{"formula": "trigonal Hf₃Zr₃C₄N₂", "sg": "P3̄m1, no. 164", "case": "neutral missing Hf atom (v_Hf) (next to 6 C), 36-atom cell, from the pure elements", "xc": "hybrid DFT (HSE06)", "remark": "doubtful: it includes the strain energy of another functional's geometry", "ΔE_f [eV]": 8.7}
{"formula": "cubic SrLaAuGe", "sg": "F4̄3m, no. 216", "case": "neutral interstitial N atom (Nᵢ), 32-atom cell, from the pure elements", "xc": "PET-MAD-S 1.6 (machine-learned potential)", "ΔE_f [eV]": -0.7}
{"formula": "rhombohedral Hf₅Al₂N₃", "sg": "R3̄m, no. 166", "case": "neutral missing N atom (v_N) (site 1 of 2), 40-atom cell, from the pure elements", "xc": "DFT (r2SCAN)", "ΔE_f [eV]": 4.7}
{"formula": "hexagonal Sr₅Al₅Sn", "sg": "P6̄m2, no. 187", "case": "neutral interstitial B atom (Bᵢ), 44-atom cell, from the pure elements", "xc": "MACE-MPA-0 (machine-learned potential)", "remark": "doubtful", "ΔE_f [eV]": 1.6}
{"formula": "rhombohedral Sr₂PdAl", "sg": "R3m, no. 160", "case": "neutral Al-on-Pd antisite (Al_Pd), 28-atom cell, from the pure elements", "xc": "hybrid DFT (HSE06)", "remark": "doubtful: it includes the strain energy of another functional's geometry", "ΔE_f [eV]": 1.4}
{"formula": "Ga3Al3As4Sb2", "sg": "Pmm2", "case": "neutral Ga-on-Sb antisite (site 2 of 2), 24-atom cell, from the pure elements", "xc": "r2SCAN+rVV10", "remark": "doubtful: it includes the strain energy of another functional's geometry", "ΔE_f [eV]": 1.7}
{"formula": "rhombohedral Sr₂SnI₆", "sg": "R3̄m, no. 166", "case": "neutral interstitial H atom (Hᵢ), 36-atom cell, from the pure elements", "xc": "HSE06+D3(BJ)", "remark": "doubtful: it includes the strain energy of another functional's geometry", "ΔE_f [eV]": 2.1}
{"formula": "monoclinic Cu₅Ge", "sg": "C2/m, no. 12", "case": "neutral Ge-on-Cu antisite (Ge_Cu) (site 2 of 3), 36-atom cell, Cu-rich", "xc": "DFT (PBEsol)", "ΔE_f [eV]": 0.7}